First-principles data

crystal & space group & method & remark & result \\
\hline
CoFePt$_2$ & I$\bar{4}$m2 & AM05 & not the ground state & theoretical band gap 0.00 eV \\
PdInNiSn$_2$ & P3m1 & HISS & - & lowest optical phonon at the zone centre (negative if imaginary) 59.21 cm⁻¹ \\